Calculated properties

Hf3TiS5Se3 (Cm) by rVV10 (remark: without LO-TO splitting) => highest phonon wavenumber at q = 0 (without LO–TO splitting) 314 cm⁻¹
MnFeS2 (P-4m2) by rVV10 (remark: doubtful; without LO-TO splitting) => highest phonon wavenumber at q = 0 (without LO–TO splitting) 363 cm⁻¹
NbMoCo4 (P-3m1) by DFT-PBEsol (remark: without LO-TO splitting) => highest phonon wavenumber at q = 0 (without LO–TO splitting) 398 cm⁻¹
Pd5Al2 (C2/c) by DFT-PBEsol (remark: without LO-TO splitting) => highest phonon wavenumber at q = 0 (without LO–TO splitting) 314 cm⁻¹
La3SnSb2 (Immm) by PET-MAD-S 1.6 (machine-learned potential) (remark: without LO-TO splitting) => highest phonon wavenumber at q = 0 (without LO–TO splitting) 122 cm⁻¹
Mg3Y2Sc (P4/mmm) by DFT-PBEsol (remark: without LO-TO splitting) => highest phonon wavenumber at q = 0 (without LO–TO splitting) 245 cm⁻¹
Co8Si (I4/mmm) by SevenNet-0 (machine-learned potential) (remark: without LO-TO splitting) => highest phonon wavenumber at q = 0 (without LO–TO splitting) 258 cm⁻¹
FeCo7 (P-6m2) by EAM (force field) (remark: without LO-TO splitting) => highest phonon wavenumber at q = 0 (without LO–TO splitting) 317 cm⁻¹
MoRuGe4 (P21/m) by PET-OMAD-S (machine-learned potential) (remark: without LO-TO splitting) => highest phonon wavenumber at q = 0 (without LO–TO splitting) 288 cm⁻¹
RbTlAu2I4 (I222) by PET-MAD-S 1.6 (machine-learned potential) (remark: without LO-TO splitting) => highest phonon wavenumber at q = 0 (without LO–TO splitting) 184 cm⁻¹
Ti5Pd (P4/mmm) by DFT-PBEsol (remark: without LO-TO splitting) => highest phonon wavenumber at q = 0 (without LO–TO splitting) 269 cm⁻¹
Ti2InAl (P4/mmm) by MACE-MPA-0 (machine-learned potential) (remark: without LO-TO splitting) => highest phonon wavenumber at q = 0 (without LO–TO splitting) 292 cm⁻¹
Hf2TiSe4Te2 (C2/m) by rVV10 (remark: without LO-TO splitting) => highest phonon wavenumber at q = 0 (without LO–TO splitting) 242 cm⁻¹
IrCuO4 (I41md) by DFT-PBEsol (remark: without LO-TO splitting) => highest phonon wavenumber at q = 0 (without LO–TO splitting) 767 cm⁻¹
SrTeF6 (C2/m) by DFT-PBEsol (remark: without LO-TO splitting) => highest phonon wavenumber at q = 0 (without LO–TO splitting) 554 cm⁻¹
Cd2ZnTe3 (C2) by PET-MAD-S 1.6 (machine-learned potential) (remark: without LO-TO splitting) => highest phonon wavenumber at q = 0 (without LO–TO splitting) 172 cm⁻¹
Co3CuAl2 (P3m1) by EAM (force field) (remark: doubtful: it relaxed to a cell whose proportions differ from the given one's by over 8%; without LO-TO splitting) => highest phonon wavenumber at q = 0 (without LO–TO splitting) 306 cm⁻¹
Ca3Ir2Zn3 (Cmcm) by DFT-PBEsol (remark: without LO-TO splitting) => highest phonon wavenumber at q = 0 (without LO–TO splitting) 234 cm⁻¹
Au2Ga2Sn (P63/mmc) by DFT-PBEsol (remark: without LO-TO splitting) => highest phonon wavenumber at q = 0 (without LO–TO splitting) 172 cm⁻¹
MgLaAg2 (P63/mmc) by PET-OMat-S (machine-learned potential) (remark: without LO-TO splitting) => highest phonon wavenumber at q = 0 (without LO–TO splitting) 212 cm⁻¹
Zr2AuZn (P4/mmm) by DFT-PBEsol (remark: without LO-TO splitting) => highest phonon wavenumber at q = 0 (without LO–TO splitting) 187 cm⁻¹
RuNi5 (Pmmn) by PET-OMat-S (machine-learned potential) (remark: without LO-TO splitting) => highest phonon wavenumber at q = 0 (without LO–TO splitting) 271 cm⁻¹
Ni7In3 (C2/m) by DFT-PBEsol (remark: without LO-TO splitting) => highest phonon wavenumber at q = 0 (without LO–TO splitting) 261 cm⁻¹
SrMgPt2Sn (I-4m2) by PET-MAD-S 1.6 (machine-learned potential) (remark: without LO-TO splitting) => highest phonon wavenumber at q = 0 (without LO–TO splitting) 257 cm⁻¹
RuPtNiAl3 (P4mm) by DFT-PBEsol (remark: without LO-TO splitting) => highest phonon wavenumber at q = 0 (without LO–TO splitting) 408 cm⁻¹
LaIrAuGa2 (P4/nmm) by MACE-MPA-0 (machine-learned potential) (remark: without LO-TO splitting) => highest phonon wavenumber at q = 0 (without LO–TO splitting) 212 cm⁻¹
MgY5Sc4 (P4/mmm) by DFT-PBEsol (remark: without LO-TO splitting) => highest phonon wavenumber at q = 0 (without LO–TO splitting) 214 cm⁻¹
Mg8SiSn3 (Pm-3m) by PET-OMat-S (machine-learned potential) (remark: without LO-TO splitting) => highest phonon wavenumber at q = 0 (without LO–TO splitting) 270 cm⁻¹
Ti2GeN (R-3m) by PET-OMat-S (machine-learned potential) (remark: without LO-TO splitting) => highest phonon wavenumber at q = 0 (without LO–TO splitting) 575 cm⁻¹
Ti2RuAu (P4/mmm) by DFT-PBEsol (remark: without LO-TO splitting) => highest phonon wavenumber at q = 0 (without LO–TO splitting) 303 cm⁻¹
stannite-type Cu2HgGeTe4 by SevenNet-l3i5 (machine-learned potential) (remark: without LO-TO splitting) => highest phonon wavenumber at q = 0 (without LO–TO splitting) 210 cm⁻¹
ZrTi2VN4 (R-3m) by MACE-MPA-0 (machine-learned potential) (remark: without LO-TO splitting) => highest phonon wavenumber at q = 0 (without LO–TO splitting) 535 cm⁻¹